[r2SCAN+rVV10] a-Ge₃₅Te₃₅Se₃₀ (remark: a learned potential made the glass; its conductivities tend to be high): Cahill–Pohl κ_min at 300 K = 0.27 W/m·K, high-temperature limit of the Cahill-Pohl minimum thermal conductivity = 0.28 W/m·K, longitudinal wave velocity = 2.36 km/s, S-wave velocity = 1.30 km/s
[r2SCAN+rVV10] amorphous 55.7SiO₂·41.2MgO·3.1B₂O₃ (remark: a learned potential made the glass): Cahill–Pohl κ_min at 300 K = 1.1 W/m·K, high-temperature limit of the Cahill-Pohl minimum thermal conductivity = 1.3 W/m·K, longitudinal wave velocity = 6.06 km/s, S-wave velocity = 3.52 km/s
[r2SCAN+rVV10] a-Hf₀.₄₆Zr₀.₃₄Mg₀.₁₂Sr₀.₀₈O₁.₆₄₃N₀.₁₀₅ (remark: a learned potential made the glass): Cahill–Pohl κ_min at 300 K = 0.95 W/m·K, high-temperature limit of the Cahill-Pohl minimum thermal conductivity = 1.1 W/m·K, longitudinal wave velocity = 5.18 km/s, S-wave velocity = 2.67 km/s
[r2SCAN+rVV10] amorphous Sb27Ge17Te50Se6 (remark: a learned potential made the glass; its conductivities tend to be high): Cahill–Pohl κ_min at 300 K = 0.25 W/m·K, high-temperature limit of the Cahill-Pohl minimum thermal conductivity = 0.25 W/m·K, longitudinal wave velocity = 2.25 km/s, S-wave velocity = 1.20 km/s
[r2SCAN+rVV10] a-(In₂O₃)₀.₃₃₃(SnO₂)₀.₆₆₇ (remark: a learned potential made the glass): Cahill–Pohl κ_min at 300 K = 0.92 W/m·K, high-temperature limit of the Cahill-Pohl minimum thermal conductivity = 1.0 W/m·K, longitudinal wave velocity = 5.07 km/s, S-wave velocity = 2.52 km/s
[r2SCAN+rVV10] amorphous 46.8TiO₂·16.9Ta₂O₅·13Y₂O₃·23.4ZrO₂ (remark: a learned potential made the glass): Cahill–Pohl κ_min at 300 K = 1.0 W/m·K, high-temperature limit of the Cahill-Pohl minimum thermal conductivity = 1.2 W/m·K, longitudinal wave velocity = 5.50 km/s, S-wave velocity = 2.92 km/s
[r2SCAN+rVV10] amorphous 55.1SiO₂·36.8SrO·8.1Al₂O₃ (remark: a learned potential made the glass): Cahill–Pohl κ_min at 300 K = 0.90 W/m·K, high-temperature limit of the Cahill-Pohl minimum thermal conductivity = 1.0 W/m·K, longitudinal wave velocity = 5.04 km/s, S-wave velocity = 2.77 km/s
[r2SCAN+rVV10] a-Ge₂₁Sb₂₉S₅₀ (remark: a learned potential made the glass; its conductivities tend to be high): Cahill–Pohl κ_min at 300 K = 0.35 W/m·K, high-temperature limit of the Cahill-Pohl minimum thermal conductivity = 0.36 W/m·K, longitudinal wave velocity = 2.75 km/s, S-wave velocity = 1.54 km/s
[r2SCAN+rVV10] amorphous 61.3Al₂O₃·38.7TiO₂ (remark: a learned potential made the glass): Cahill–Pohl κ_min at 300 K = 1.4 W/m·K, high-temperature limit of the Cahill-Pohl minimum thermal conductivity = 1.8 W/m·K, longitudinal wave velocity = 7.58 km/s, S-wave velocity = 4.09 km/s
[r2SCAN+rVV10] amorphous 54HfO₂·24SiO₂·11SrO·11ZrO₂ (remark: a learned potential made the glass): Cahill–Pohl κ_min at 300 K = 0.89 W/m·K, high-temperature limit of the Cahill-Pohl minimum thermal conductivity = 0.98 W/m·K, longitudinal wave velocity = 4.75 km/s, S-wave velocity = 2.54 km/s
[r2SCAN+rVV10] a-Ge₂₁As₄₉Te₂₀S₁₀ (remark: a learned potential made the glass; its conductivities tend to be high): Cahill–Pohl κ_min at 300 K = 0.34 W/m·K, high-temperature limit of the Cahill-Pohl minimum thermal conductivity = 0.35 W/m·K, longitudinal wave velocity = 2.73 km/s, S-wave velocity = 1.50 km/s
[r2SCAN+rVV10] amorphous 78Al₂O₃·22Y₂O₃ (remark: a learned potential made the glass): Cahill–Pohl κ_min at 300 K = 1.2 W/m·K, high-temperature limit of the Cahill-Pohl minimum thermal conductivity = 1.5 W/m·K, longitudinal wave velocity = 6.76 km/s, S-wave velocity = 3.73 km/s
[r2SCAN+rVV10] amorphous Zr58Ti30Si12 oxide (remark: a learned potential made the glass): Cahill–Pohl κ_min at 300 K = 1.1 W/m·K, high-temperature limit of the Cahill-Pohl minimum thermal conductivity = 1.3 W/m·K, longitudinal wave velocity = 6.14 km/s, S-wave velocity = 3.22 km/s
[r2SCAN+rVV10] amorphous Hf86La14 oxide (remark: a learned potential made the glass): Cahill–Pohl κ_min at 300 K = 0.88 W/m·K, high-temperature limit of the Cahill-Pohl minimum thermal conductivity = 0.97 W/m·K, longitudinal wave velocity = 4.67 km/s, S-wave velocity = 2.45 km/s
[r2SCAN+rVV10] amorphous Si69Al17Ca14 oxide (remark: a learned potential made the glass): Cahill–Pohl κ_min at 300 K = 1.0 W/m·K, high-temperature limit of the Cahill-Pohl minimum thermal conductivity = 1.2 W/m·K, longitudinal wave velocity = 5.71 km/s, S-wave velocity = 3.36 km/s
[r2SCAN+rVV10] a-Si₃₇B₁₈C₅H₄₀ (at.%, density 1.777 g/cm³) (remark: a learned potential made the glass; the alloy has partly unmixed): Cahill–Pohl κ_min at 300 K = 1.2 W/m·K, high-temperature limit of the Cahill-Pohl minimum thermal conductivity = 1.4 W/m·K, longitudinal wave velocity = 6.38 km/s, S-wave velocity = 3.67 km/s